Calculated properties

| Crystal | Symmetry | System | Method | Remark | Formation energy E_f [eV] |
|---|---|---|---|---|---|
| tetragonal CaNiSb2 | P4/nmm, tetragonal | neutral Sb_Ni defect, supercell size: 32 atoms, reference: pure elements | HSE06 | doubtful: it includes the strain energy of another functional's geometry | 1.7 |
| tetragonal BaMnRhP2 | I-4m2, tetragonal | neutral V_P defect, supercell size: 25 atoms, reference: pure elements | SevenNet-l3i5 (machine-learned potential) | - | 2.7 |